{"formula": "slab model of the orthorhombic Pca21 ZrO2 (110) surface (free-standing, 8 cation layers)", "case": "polar c axis, coverage of 1 HF per 37 Å² on each face", "xc": "r2SCAN+rVV10", "remark": "not checked against measurements", "avg. cation Bader charge, cation layer no. 1 from surface, avg. of both faces [e]": 2.67, "avg. cation Bader charge, cation layer no. 2 from surface, avg. of both faces [e]": 2.68, "avg. cation Bader charge, cation layer no. 3 from surface, avg. of both faces [e]": 2.68, "avg. cation Bader charge, cation layer no. 4 from surface, avg. of both faces [e]": 2.68}
{"formula": "vacuum-separated HfO2 (100) slab containing 8 cation planes and constructed from the tetragonal structure (space group P42/nmc)", "case": "Miller indices refer to a 3.6 × 3.6 × 5.2 Å cell, 1 O per 37 Å² cell on each surface replaced by 2 Cl each", "xc": "r2SCAN+rVV10", "remark": "not checked against measurements; it may have no barrier to the lower form; only metastable", "avg. cation Bader charge, cation layer no. 1 from surface, avg. of both faces [e]": 2.59, "avg. cation Bader charge, cation layer no. 2 from surface, avg. of both faces [e]": 2.66, "avg. cation Bader charge, cation layer no. 3 from surface, avg. of both faces [e]": 2.67, "avg. cation Bader charge, cation layer no. 4 from surface, avg. of both faces [e]": 2.68}
{"formula": "vacuum-separated Hf0.5Zr0.5O2 (001) slab containing 2 cation planes and constructed from the tetragonal structure (space group P42/nmc)", "case": "hkl for a 3.6 × 3.6 × 5.2 Å cell, Hf/Zr planes alternating, 2 × (O → 2 F) per face per 26 Å²", "xc": "r2SCAN+rVV10", "remark": "not checked against measurements; the film left that phase as it relaxed, and what it became depends on the search", "avg. cation Bader charge, cation layer no. 1 from surface, avg. of both faces [e]": 2.78}